compound  space group  theory  result
monoclinic FeRh3Ir  P2_1/m, no. 11  r2SCAN  field gradient Vzz (Ir) 3.74 ×10²¹ V/m²; field gradient's asymmetry (Ir) 0.52; quadrupole coupling size (Ir) 73.8 MHz; highest NQR line (Ir) 38.5 MHz
orthorhombic Mg3Pt2Ga3  Cmcm, no. 63  r2SCAN  field gradient Vzz (Pt) -14.2 ×10²¹ V/m²; field gradient's asymmetry (Pt) 0.37
orthorhombic YAuIn2  Cmcm, no. 63  r2SCAN  field gradient Vzz (Au) 9.03 ×10²¹ V/m²; field gradient's asymmetry (Au) 0.61; quadrupole coupling size (Au) 119 MHz; highest NQR line (Au) 63.4 MHz
monoclinic NbS4I  C2/c, no. 15  r2SCAN+rVV10  field gradient Vzz (Nb) 3.21 ×10²¹ V/m²; field gradient's asymmetry (Nb) 0.64; quadrupole coupling size (Nb) 24.8 MHz; highest NQR line (Nb) 4.00 MHz; field gradient Vzz (I) 89.0 ×10²¹ V/m²; field gradient's asymmetry (I) 0.19
tetragonal TaAuZn  P4/nmm, no. 129  r2SCAN  field gradient Vzz (Au) -0.77 ×10²¹ V/m²; field gradient's asymmetry (Au) 0.00
tetragonal YNiIrGe2  I-4m2, no. 119  r2SCAN  field gradient Vzz (Ir) -10.1 ×10²¹ V/m²; field gradient's asymmetry (Ir) 0.00; quadrupole coupling size (Ir) 199 MHz; highest NQR line (Ir) 99.6 MHz
Rb2HgBrCl3  Immm  r2SCAN+rVV10  field gradient Vzz (Hg) -8.78 ×10²¹ V/m²; field gradient's asymmetry (Hg) 0.19
CaPdPtIn5  Imm2  r2SCAN  field gradient Vzz (Pt) 7.08 ×10²¹ V/m²; field gradient's asymmetry (Pt) 0.20
orthorhombic Y2IrPtSi4  Amm2, no. 38  r2SCAN  field gradient Vzz (Ir) 3.05 ×10²¹ V/m²; field gradient's asymmetry (Ir) 0.28; quadrupole coupling size (Ir) 60.1 MHz; highest NQR line (Ir) 30.5 MHz; field gradient Vzz (Pt) 4.18 ×10²¹ V/m²; field gradient's asymmetry (Pt) 0.99
tetragonal Pd3Hg  I4/mmm, no. 139  r2SCAN  field gradient Vzz (Hg) -0.01 ×10²¹ V/m²
RaAuF6  P-1  r2SCAN  field gradient Vzz (Au) -25.5 ×10²¹ V/m²; field gradient's asymmetry (Au) 0.09; quadrupole coupling size (Au) 337 MHz; highest NQR line (Au) 169 MHz
tetragonal PtAu2  I4/mmm, no. 139  r2SCAN  field gradient Vzz (Pt) -1.42 ×10²¹ V/m²; field gradient's asymmetry (Pt) 0.00; field gradient Vzz (Au) -1.47 ×10²¹ V/m²; field gradient's asymmetry (Au) 0.00; quadrupole coupling size (Au) 19.4 MHz; highest NQR line (Au) 9.71 MHz
HfPtGa2  Cmcm  r2SCAN  field gradient Vzz (Hf) -12.0 ×10²¹ V/m²; field gradient's asymmetry (Hf) 0.60; quadrupole coupling size (Hf) 975 MHz; highest NQR line (Hf) 201 MHz; field gradient Vzz (Pt) 15.1 ×10²¹ V/m²; field gradient's asymmetry (Pt) 0.24
monoclinic Ca2HgCl6  C2/m, no. 12  r2SCAN+rVV10  field gradient Vzz (Hg) 5.66 ×10²¹ V/m²; field gradient's asymmetry (Hg) 0.01
orthorhombic Tl2NiI2Cl2  Fmmm, no. 69  r2SCAN+U+rVV10  field gradient Vzz (I) 25.8 ×10²¹ V/m²; field gradient's asymmetry (I) 0.01; quadrupole coupling size (I) 428 MHz; highest NQR line (I) 129 MHz; field gradient Vzz (Cl) 8.75 ×10²¹ V/m²; field gradient's asymmetry (Cl) 0.50
tetragonal ZrFePt2  I4/mmm, no. 139  r2SCAN  field gradient Vzz (Pt) 3.27 ×10²¹ V/m²; field gradient's asymmetry (Pt) 0.00
tetragonal CrPt9In2  P4/mmm, no. 123  r2SCAN  field gradient Vzz (Cr) 1.69 ×10²¹ V/m²; quadrupole coupling size (Cr) 6.12 MHz; highest NQR line (Cr) 3.06 MHz
trigonal LaRhIrO6  P-31c, no. 163  r2SCAN  field gradient Vzz (Ir) 8.90 ×10²¹ V/m²; field gradient's asymmetry (Ir) 0.00; quadrupole coupling size (Ir) 176 MHz; highest NQR line (Ir) 87.8 MHz
monoclinic CuAu2InO6  C2/c, no. 15  r2SCAN+U+rVV10  field gradient Vzz (Au) 18.9 ×10²¹ V/m²; field gradient's asymmetry (Au) 0.48
Ba2Pt6InGa  R-3m  r2SCAN  field gradient Vzz (Pt) 25.9 ×10²¹ V/m²; field gradient's asymmetry (Pt) 0.66
tetragonal Au2Sn  I4/mmm, no. 139  r2SCAN  field gradient Vzz (Au) -16.4 ×10²¹ V/m²; field gradient's asymmetry (Au) 0.00; quadrupole coupling size (Au) 217 MHz; highest NQR line (Au) 108 MHz
rhombohedral InAlO2  R-3m, no. 166  r2SCAN  field gradient Vzz (Al) 1.26 ×10²¹ V/m²
hexagonal Mg3PtAu2Ga3  P-62m, no. 189  r2SCAN  field gradient Vzz (Au) 25.3 ×10²¹ V/m²; field gradient's asymmetry (Au) 0.00; quadrupole coupling size (Au) 335 MHz; highest NQR line (Au) 167 MHz
rhombohedral Fr4HgBi2  R-3m, no. 166  r2SCAN+rVV10  field gradient Vzz (Hg) -59.9 ×10²¹ V/m²; field gradient's asymmetry (Hg) 0.00; quadrupole coupling size (Hg) 561 MHz; highest NQR line (Hg) 280 MHz